Relaxed structures from a DFT study of Si2Cl6 adsorbed on Si-terminated NiSi2(111) precovered with 5.2 CH2CHCH2 per nm²

They can include metastable forms and reference structures, such as a clean host or a free molecule. Learned potentials proposed many of the starting structures, and made any amorphous part.

A slab (C18Cl6H30Ni36Si74), relaxed in rev-vdW-DF2 with the first 54 atoms held:
164
Lattice="11.5344 0 0 -5.7672 9.9891 0 0 0 35" pbc="T T F"
Si 0 2.22 6
Si 3.845 2.22 6
Si 7.69 2.22 6
Si -1.922 5.55 6
Si 1.922 5.55 6
Si 5.767 5.55 6
Si -3.845 8.879 6
Si 0 8.879 6
Si 3.845 8.879 6
Ni 1.922 1.11 6.785
Ni 5.767 1.11 6.785
Ni 9.612 1.11 6.785
Ni 0 4.44 6.785
Ni 3.845 4.44 6.785
Ni 7.69 4.44 6.785
Ni -1.922 7.769 6.785
Ni 1.922 7.769 6.785
Ni 5.767 7.769 6.785
Si 0 0 7.57
Si 3.845 0 7.57
Si 7.69 0 7.57
Si -1.922 3.33 7.57
Si 1.922 3.33 7.57
Si 5.767 3.33 7.57
Si -3.845 6.659 7.57
Si 0 6.659 7.57
Si 3.845 6.659 7.57
Si 1.922 1.11 9.139
Si 5.767 1.11 9.139
Si 9.612 1.11 9.139
Si 0 4.44 9.139
Si 3.845 4.44 9.139
Si 7.69 4.44 9.139
Si -1.922 7.769 9.139
Si 1.922 7.769 9.139
Si 5.767 7.769 9.139
Ni 0 0 9.924
Ni 3.845 0 9.924
Ni 7.69 0 9.924
Ni -1.922 3.33 9.924
Ni 1.922 3.33 9.924
Ni 5.767 3.33 9.924
Ni -3.845 6.659 9.924
Ni 0 6.659 9.924
Ni 3.845 6.659 9.924
Si 0 2.22 10.709
Si 3.845 2.22 10.709
Si 7.69 2.22 10.709
Si -1.922 5.55 10.709
Si 1.922 5.55 10.709
Si 5.767 5.55 10.709
Si -3.845 8.879 10.709
Si 0 8.879 10.709
Si 3.845 8.879 10.709
Si 7.721 0.003 12.296
Si -1.899 3.337 12.293
Si 1.959 3.308 12.274
Si 5.798 3.332 12.299
Si -3.838 6.658 12.323
Si 0.01 6.664 12.281
Si 3.895 6.655 12.286
Si -5.707 9.966 12.303
Si -1.908 9.962 12.303
Ni 0.04 2.203 13.01
Ni 3.874 2.192 13.012
Ni 1.952 5.542 12.98
Ni -1.903 5.562 13.023
Ni 0.024 8.877 13.026
Ni 3.903 8.864 13.035
Ni 7.719 2.233 13.052
Ni 5.776 5.549 13.104
Ni -3.814 8.859 13.116
Si 9.65 1.095 13.745
Si 0.027 4.444 13.745
Si 1.956 7.751 13.714
Si 5.788 1.105 13.81
Si 3.849 4.402 13.771
Si 7.728 4.459 13.848
Si 1.971 1.107 13.863
Si -1.881 7.758 13.882
Si 5.801 7.769 13.958
Si 0.07 2.224 15.395
Si 2.032 5.535 15.358
Si 3.939 2.228 15.506
Si 7.739 2.219 15.503
Si -1.838 5.552 15.506
Si 0.07 8.85 15.489
Si 3.949 8.914 15.507
Si 5.908 5.648 15.64
Si -3.742 8.931 15.629
Ni 2.022 7.812 15.916
Ni 9.684 1.145 15.974
Ni 0.106 4.442 15.974
Ni 4.048 4.46 15.988
Ni 5.846 1.06 16.05
Ni 2.001 1.221 16.129
Ni 7.789 4.447 16.107
Ni -1.805 7.739 16.15
Ni 5.838 7.854 16.261
Si -1.805 3.332 16.852
Si 5.889 3.296 16.931
Si 0.234 6.595 16.913
Si 2.012 9.965 16.851
Si 3.941 0.017 16.983
Si 0.058 0.161 17.006
Si 3.638 6.54 17.006
Si -3.727 6.682 17.062
Si 1.346 3.161 17.493
H 3.579 3.888 18.339
C 2.543 5.783 18.549
C 2.562 4.232 18.565
C 1.12 6.387 18.632
C -1.306 3.153 18.688
C 7.958 0.029 18.769
C -0.003 0.912 18.793
C 0.06 2.448 18.805
C 5.746 2.905 18.828
H 3.96 8.666 18.804
H 4.793 2.35 18.878
H -3.165 9.376 18.874
C -2.211 9.936 18.881
H 8.321 1.057 18.952
H 6.535 2.166 19.031
C -3.671 6.548 18.997
H -1.236 4.185 19.074
H 1.167 7.383 19.098
H 3.325 0.964 19.241
H 7.784 5.462 19.176
H 1.191 9.957 19.227
H 0.874 0.498 19.317
H 10.651 0.547 19.343
H 9.446 2.651 19.285
H 0.493 5.749 19.287
H -2.671 6.865 19.333
H 5.763 7.075 19.393
C 3.129 9.043 19.415
H 3.084 6.12 19.454
H -0.982 8.22 19.488
H 2.36 3.895 19.603
H 5.096 4.823 19.733
C 6.788 7.263 19.74
H 0.497 2.739 19.782
C -1.249 9.245 19.775
C 5.775 3.972 19.866
C 3.034 8.619 20.68
C -4.558 8.098 20.77
C -0.715 9.761 20.889
C 6.556 3.937 20.951
H 7.245 3.105 21.128
H 3.763 7.922 21.101
H 4.836 0.792 21.216
H -3.558 8.322 21.152
H 6.135 8.589 21.265
H 2.232 8.955 21.343
H -0.038 9.174 21.514
H 6.545 4.742 21.688
Cl -1.477 5.178 21.772
Cl 2.16 1.879 21.983
Cl 9.923 1.841 22.156
Cl 2.263 5.219 22.233
Si -0.887 3.595 22.934
Si 1.475 3.502 23.033
Cl -1.65 3.853 24.817
Cl 2.081 3.326 24.98
